Computed values

According to DFT-PBEsol, V2CSb (space group P6_3/mmc) has a formation energy of -0.4 eV per atom. According to SCAN+rVV10, MgCdSn2Sb4 (space group I-4) has a formation energy of -0.1 eV per atom. At the DFT-PBEsol level, Sn3Si4C3 (space group Cm) shows a formation energy of 0.3 eV per atom. At the rev-vdW-DF2 level, Ba3Bi2 (space group P-3m1) shows a formation energy of -0.9 eV per atom. According to DFT (r2SCAN), CaRhF6 (space group R-3) has a formation energy of -2.7 eV per atom. At the DFT (LDA) level, SnPb2ZnSeTe3 (space group Pm) shows a formation energy of -0.3 eV per atom. According to DFT-PBEsol, B19 MoRh (space group Pmma) has a formation energy of -0.2 eV per atom. According to r²SCAN+rVV10, Pb2Cd2SeSTe2 (space group Pm) has a formation energy of -0.6 eV per atom. At the WC level, Co2Al2Si (space group P-3m1) shows a formation energy of -0.6 eV per atom. According to AM05, SnCSi (space group Imm2) (remark: doubtful: it includes the strain energy of another functional's geometry) has a formation energy of 0.6 eV per atom. According to DFT (LDA), Cd5PbSe4Te2 (space group P3m1) (remark: doubtful: it includes the strain energy of another functional's geometry) has a formation energy of -0.4 eV per atom. At the DFT (LDA) level, Ca4Zn2Ni3Ru (space group Cm) (remark: doubtful: it includes the strain energy of another functional's geometry) shows a formation energy of -0.2 eV per atom.